Computed values

B-Ta2O5, N incorporated on the O sublattice (site 2 of 3), 10% N
functional: PBE
total magnetic moment per cell: 1 μ_B
maximum spin magnetic moment on a single atom: 0.519 μ_B

ZnCdSSe (P3m1, #156), Sb incorporated on the Se sublattice (next to 1 Cd and 3 Zn), 1 in 8
functional: LDA
remark: doubtful: the moment doesn't fit the electron count, so bands are partly filled on this k-mesh
total magnetic moment per cell: 0.559 μ_B
maximum spin magnetic moment on a single atom: 0.113 μ_B

GeSi2O6 (C2, #5), B incorporated on the Si sublattice, 12.5% B
functional: PBEsol
total magnetic moment per cell: 1 μ_B
maximum spin magnetic moment on a single atom: 0.173 μ_B

Ge3Si3N8 (P-6, #174), neutral Si vacancy defect, 28-atom cell
functional: PBEsol
remark: doubtful: the moment doesn't fit the electron count, so bands are partly filled on this k-mesh
total magnetic moment per cell: 2.889 μ_B
maximum spin magnetic moment on a single atom: 0.640 μ_B

AlIn3O6 (R3, #146), Mo incorporated on the In sublattice (site 2 of 3), 1 in 12
functional: PBE
total magnetic moment per cell: 2.926 μ_B
maximum spin magnetic moment on a single atom: 2.254 μ_B

MnNaAs (P4/nmm, #129), neutral As vacancy defect, 24-atom cell
functional: PBE
remark: doubtful
total magnetic moment per cell: 0.009 μ_B
maximum spin magnetic moment on a single atom: 3.559 μ_B

CdPb3Se2Te2 (R3m, #160), Sb incorporated on the Se sublattice (next to 6 Pb), 12.5% Sb
functional: PBE
remark: doubtful: the moment doesn't fit the electron count, so bands are partly filled on this k-mesh
total magnetic moment per cell: 0.519 μ_B
maximum spin magnetic moment on a single atom: 0.101 μ_B

Ga2TeSe (P3m1), Bi substituting for Te (site 2 of 2), 1 in 8
functional: PBE+D3(BJ)
remark: doubtful
total magnetic moment per cell: 0.444 μ_B
maximum spin magnetic moment on a single atom: 0.081 μ_B

beta-Ga2O3 (C2/m), Hg substituting for Ga (4-fold site), 8.33% Hg
functional: PBE+D3(BJ)
total magnetic moment per cell: 1 μ_B
maximum spin magnetic moment on a single atom: 0.190 μ_B

Al2RbKGe2O8 (P3, #143), H incorporated on the O sublattice (site 3 of 4), 12.5% H
functional: PBE
total magnetic moment per cell: 1 μ_B
maximum spin magnetic moment on a single atom: 0.098 μ_B

MgV2O6 (C2/m), neutral O vacancy (5-fold site), 27-atom cell
functional: PBE
total magnetic moment per cell: 2 μ_B

Ca3PCl3 (Pm-3m, #221), C incorporated on the P sublattice, 1 in 4
functional: PBE
total magnetic moment per cell: 0.997 μ_B
maximum spin magnetic moment on a single atom: 0.277 μ_B

HgZnS2 (P3m1), Li substituting for Hg, 1 in 9
functional: PBEsol
remark: doubtful
total magnetic moment per cell: 0.479 μ_B
maximum spin magnetic moment on a single atom: 0.034 μ_B

TiMoS3Te (P3m1), neutral S vacancy (site 1 of 3), 24-atom cell
functional: PBE+D3(BJ)
remark: doubtful
total magnetic moment per cell: 0.001 μ_B

epsilon-GaSe, Ge incorporated on the Ga sublattice (site 1 of 2), 1 in 16
functional: r²SCAN+D3(BJ)
remark: doubtful: the moment doesn't fit the electron count, so bands are partly filled on this k-mesh
total magnetic moment per cell: 0.566 μ_B
maximum spin magnetic moment on a single atom: 0.077 μ_B

MoWS4 (P-3m1, #164), neutral W self-interstitial, 36-atom cell
functional: PBE0
remark: doubtful
total magnetic moment per cell: 0.222 μ_B
maximum spin magnetic moment on a single atom: 0.047 μ_B

α-cristobalite GeO2 (P4_12_12, #92), N incorporated on the O sublattice, 1 in 16
functional: PBE
total magnetic moment per cell: 1 μ_B
maximum spin magnetic moment on a single atom: 0.971 μ_B

LiPd2Mn (Fm-3m, #225), Sn incorporated on the Li sublattice, 1 in 8
functional: PBEsol
remark: doubtful
total magnetic moment per cell: 35.29 μ_B

ZnCdSeTe (R3m, #160), Al incorporated on the Zn sublattice, 25% Al
functional: r²SCAN
remark: doubtful
total magnetic moment per cell: 0.177 μ_B
maximum spin magnetic moment on a single atom: 0.019 μ_B

SiGe (P3m1, #156), neutral Si vacancy defect, 36-atom cell
functional: PBEsol
remark: doubtful
total magnetic moment per cell: 0.250 μ_B
maximum spin magnetic moment on a single atom: 0.028 μ_B

MgZnO2 (R-3m), neutral Mg vacancy, 28-atom cell
functional: PBE+D3
total magnetic moment per cell: 1.999 μ_B
maximum spin magnetic moment on a single atom: 0.192 μ_B

Al2GaInO6 (Cm, #8), P incorporated on the O sublattice (next to 2 Al, 1 Ga and 1 In), 1 in 18
functional: PBE+D3
total magnetic moment per cell: 1 μ_B
maximum spin magnetic moment on a single atom: 0.647 μ_B

monoclinic HfO2, Bi incorporated on the Hf sublattice, 1 in 8
functional: PBEsol
total magnetic moment per cell: 1 μ_B
maximum spin magnetic moment on a single atom: 0.278 μ_B

Cs2SbCl6 (I4_1/amd, #141), neutral Cs vacancy defect, 36-atom cell
functional: PBE
remark: doubtful
total magnetic moment per cell: 0.238 μ_B
maximum spin magnetic moment on a single atom: 0.031 μ_B

ilmenite-type MgGeO3 (R-3, #148), Ag incorporated on the Mg sublattice, 1 in 8
functional: AM05
total magnetic moment per cell: 1 μ_B
maximum spin magnetic moment on a single atom: 0.411 μ_B

Ba2S3 (I4_1md, #109), Y incorporated on the Ba sublattice (5-fold site), 25% Y
functional: r²SCAN
remark: doubtful
total magnetic moment per cell: 0.500 μ_B
maximum spin magnetic moment on a single atom: 0.146 μ_B

Mo2WS6 (Cm, #8), neutral Mo vacancy defect (site 1 of 2), 27-atom cell
functional: PBE+D3(BJ)
total magnetic moment per cell: 0.068 μ_B
maximum spin magnetic moment on a single atom: 0.011 μ_B

CdMg2Se2S (Cmc2_1, #36), As incorporated on the Se sublattice, 25% As
functional: r²SCAN
total magnetic moment per cell: 1 μ_B
maximum spin magnetic moment on a single atom: 0.330 μ_B

AlVLi2O4 (Pmmn, #59), neutral Li-on-vanadium antisite, 32-atom cell
functional: PBE
total magnetic moment per cell: 4 μ_B
maximum spin magnetic moment on a single atom: 1.582 μ_B

SnGe7Si4 (P3m1, #156), neutral Ge vacancy defect (site 2 of 7), 36-atom cell
functional: r²SCAN
remark: doubtful
total magnetic moment per cell: 0.183 μ_B
maximum spin magnetic moment on a single atom: 0.027 μ_B

Al2PAs (P3m1, #156), neutral As vacancy defect (site 2 of 2), 32-atom cell
functional: PBEsol
remark: doubtful: the moment doesn't fit the electron count, so bands are partly filled on this k-mesh
total magnetic moment per cell: 0.777 μ_B
maximum spin magnetic moment on a single atom: 0.141 μ_B

MgSiO3 (C2/m), Al substituting for Si, 25% Al
functional: rev-vdW-DF2
total magnetic moment per cell: 1 μ_B
maximum spin magnetic moment on a single atom: 0.398 μ_B